Simulation summary

a freestanding nanosheet of polar Pmn2_1-phase HfO₂ with (011) faces and 3 cation layers (Miller indices based on a 3.4 × 5.1 × 3.8 Å unit cell, unpassivated, surfaces named according to the polarization before relaxation) was studied in one-shot HSE06 on r2SCAN+rVV10 orbitals and geometries (remark: not checked against measurements; the film left that phase as it relaxed, and what it became depends on the search), where its surface excess energy per unit area relative to the parent crystal, averaged over both sides equals 0.903 J/m² and its E_rel (reference: bulk monoclinic P21/c) equals 544.3 meV per cation.
a free-standing (110) film of 2 cation layers cut from tetragonal (P42/nmc) Hf0.5Zr0.5O2 (indexed on a 3.6 × 3.6 × 5.2 Å cell, Hf and Zr in alternate planes, with 2 × (O replaced by 2 F) on each face per 26 Å² cell) was studied in r2SCAN+rVV10 (remark: not checked against measurements; the film left that phase as it relaxed, and what it became depends on the search), where its excess energy normalised to surface area, averaged over both sides, taking the crystal and free HF and H₂O at 0 K as zero equals -1.506 J/m², its relative energy ΔE with the bulk m-phase (P21/c) and isolated HF and H₂O at 0 K as reference states equals -1137.6 meV per cation and its absolute value of the vacuum-level discontinuity across the film equals 0.00 eV.
a free-standing (111) film of 6 cation layers cut from polar orthorhombic (Pca21) ZrO2 (polar axis c, bare) was studied in LDA on r2SCAN+rVV10 geometries (remark: not checked against measurements; includes the effect of the field from its faces' net charge), where its surface excess energy per unit area relative to the parent crystal, averaged over both sides equals 1.565 J/m² and its E_rel (reference: bulk monoclinic P21/c) equals 412.5 meV per cation.
a freestanding (101̄0)-oriented film of wurtzite GaN (P63mc, 2 cation layers thick) (clean surface) was studied in PBEsol on r2SCAN+rVV10 geometries (remark: not checked against measurements; the film left that phase as it relaxed, and what it became depends on the search), where its surface excess energy per unit area relative to the parent crystal, averaged over both sides equals 1.550 J/m², its E_rel (ref. bulk WZ, P63mc) equals 799.3 meV per cation and its absolute value of the vacuum-level discontinuity across the film equals 0.00 eV.